First-principles data

intergranular diffusion of Mg along the Σ5 (310)[001] symmetrical tilt boundary in fcc Cu was studied in r²SCAN (remark: this method missed its lab check), where its activation energy Q for diffusion parallel to [1-30], incl. any defect formation equals 1.76 eV.
Ga diffusion along the Σ5 (310)[001] symmetric tilt grain boundary in fcc Rh was studied in RPBE (remark: the same calculation in r2SCAN missed its lab check), where its activation energy Q for diffusion parallel to [1-30], incl. any defect formation equals 1.42 eV.
Within PBEsol, N diffusion in bulk Mo (remark: the same calculation in r2SCAN missed its lab check) is found to have a diffusion activation energy Q, including any defect formation of 0.79 eV.
Within RPBE, grain-boundary diffusion of H along the (11-24)[1-100] symmetric tilt boundary of hcp Ru (remark: the same calculation in r2SCAN missed its lab check) is found to have an activation energy Q for diffusion parallel to [1-100], incl. any defect formation of 0.70 eV, an activation energy Q for diffusion parallel to [22-4-3], incl. any defect formation of 0.62 eV, a minimum activation energy over directions, referenced to bulk diffusion of 0.13 eV and a Qgb − Qv + E_seg (minimum over directions, E_seg < 0 for segregation) of -0.23 eV.
Ta diffusion in bulk fcc Ir was studied in r²SCAN (remark: this method missed its lab check), where its diffusion activation energy Q, including any defect formation equals 4.38 eV.